First-principles data

Al1 Si2 Zr6 in P-62m was studied in r2SCAN-L, where its density of states within about 0.2 eV of the Fermi level equals 1.084 states/eV per atom.